Calculated properties

Formula; System; Theory; Remark; Result
dangling-bond center As2O≡In• near the interface between HfO2 and an In-terminated InAs(001) substrate; 0.3 Å into the InAs from interface 1, the upper cation-terminated (001) face of InAs against HfO2, total charge +1, reaction: In-H → bare In + H in a nearby bond; r2SCAN + harmonic transition-state theory; "one path at one site in one model; the bonds that change differ from those named; only H's modes are counted, with one too many at the saddle; no tunnelling; not checked against measurements"; "KIE (kH/kD) of the reverse reaction at 125 °C 1.1; KIE (kH/kD) of the reverse reaction at 400 °C 1.1"
GaN (gallium nitride); Ru in an interstitial position, charge +1, spin 1/2, about Cs symmetry, nucleus: Ga with 4 N at 1.93 to 1.95 Å, 3.93 Å from the atom with the most spin; DD-PBE0 on HSE06 geometries; this charge is never the stable one; "CQ(⁶⁹Ga) -5.61 MHz; Voronoi atomic spin population ρ 0.010 electrons"
initially clean ZrN(100) with 9.5 nm⁻² of N replaced, each by 3 F; reaction N(surface) + 3/2 F2(g) → 3 F(surface) + 1/2 N2(g), 0.84 nm² surface cell; r2SCAN+rVV10; "not checked against measurements; a rebuilt layer, which a real surface needn't reach; its electronic state is in doubt"; mean reaction energy between zero coverage and this coverage -11.49 eV
initially bare Cu2O(111), after adsorbing 9.7 HBr per nm²; 1.24 nm² cell; HSE06//r2SCAN+rVV10; a rebuilt layer, which a real surface needn't reach; vacuum-level shift ΔE_vac from the unmodified surface, with the slab-interior potential as reference 0.41 eV
substitutional magnesium on an niobium site in a-Ni60Nb40; mean across local environments, one per site; RPBE on r2SCAN geometries; "the same calculation in r2SCAN missed its lab check; a learned potential made the glass; only 2 sites gave a value; sites were chosen for an easy hop of the host's atom"; activation energy offset from niobium self-diffusion by vacancy hopping (migration energy difference minus vacancy binding energy) -0.51 eV
CaTiO3 in the perovskite structure with 1 Bi and 1 Sc substituting for Ca and Ti, respectively, per 8 f.u.; single SQS, zero stress, space group P1; HSE06 on r2SCAN+rVV10 geometries; not checked against measurements; theoretical electronic band gap 3.46 eV
BAs:S (F-43m, N_S = 5.7×10²⁰ cm⁻³, 1.56% of As sites); neutral dopants on a regular lattice, r2SCAN cell of the dopant-free crystal, SOC off; HSE06 on r2SCAN geometries; not checked against measurements; EF − EC (undoped host with the same number of electrons in jellium) 0.206 eV
the reaction Ru(acac)2(CO)2* → Ru(acac)(CO)2* + acac* on Al-terminated RuAl(100) precovered with 14.9 Al per nm²; 1.61 nm² cell, acac: acetylacetonate; rev-vdW-DF2; "this method missed its lab check on clean surfaces' barriers; the layer is metastable; DFT didn't follow the whole path"; energy of the activated complex relative to the reactant in the gas phase -1.11 eV